With r2SCAN+D3(BJ), we obtain for P2OS2 in Cmc21 a heat of formation of -0.5 eV/atom.
With vdW-DF-cx, we obtain for RbVTe3 in C2221 (remark: doubtful: it includes the strain energy of another functional's geometry) a heat of formation of -0.5 eV/atom.
Calculations on GaIn₄P₄Sb in Imm2 with SOGGA yield a heat of formation of -0.1 eV/atom.
With r2SCAN meta-GGA, we obtain for In2GaAlSb2AsP in Cm a heat of formation of -0.3 eV/atom.